At the PET-OMat-S (machine-learned potential) level, a sheet of WTiS3Se shows a ΔEf of -0.90 eV/atom.
According to GGA-PBEsol, Ga4YN5 (R-3m) (remark: doubtful) has a mh* (harmonic average over directions) of 0.948 m_e.
According to PBE+D3(BJ), ZrW3Se8 (Pmm2) has a ΔEf of -0.65 eV/atom.
According to SevenNet-l3i5 (machine-learned potential), ZnNaAs (P4/nmm) ((001) biaxial strain, ε = +2.25%) has a strain energy of 3.934 meV atom⁻¹ and a half-trace of the in-plane stress tensor (compression negative) of 1.317 GPa.